{"formula": "TiMo3", "sg": "Fm-3m", "case": "(110) slab, 8.8 Å film", "xc": "r2SCAN+SOC", "calculated energy band gap [eV]": 0.00}
{"formula": "YPt2Ge", "sg": "P6_3/mmc", "case": "(10-10) slab, 15.0 Å film", "xc": "HSE06", "calculated energy band gap [eV]": 0.00}
{"formula": "Ga7Al3", "sg": "C2/m", "case": "(100) slab, 14.8 Å film", "xc": "HSE06", "calculated energy band gap [eV]": 0.00}
{"formula": "Mg2Cd2S3Se", "sg": "Cm", "case": "(010) slab, 10.3 Å film", "xc": "HSE06", "calculated energy band gap [eV]": 3.17}
{"formula": "Ca2Pd2In3", "sg": "C2/m", "case": "(001) slab, 13.6 Å film", "xc": "HSE06", "calculated energy band gap [eV]": 0.00}
{"formula": "MgCd2O3", "sg": "Cc", "case": "(010) slab, 15.6 Å film", "xc": "HSE06", "calculated energy band gap [eV]": 2.24}
{"formula": "NbRu2Fe", "sg": "P4/mmm", "xc": "LDA", "calculated energy band gap [eV]": 0.00}
{"formula": "La6In2N", "sg": "Fm-3m", "xc": "LDA", "calculated energy band gap [eV]": 0.00}